Formula  Symmetry  Method  Remark  Atomic volume [Å^3/atom]
ZrSe2  No. 164  GFN1-xTB (tight binding)  doubtful: it relaxed to a cell whose proportions differ from the given one's by over 8%  24.5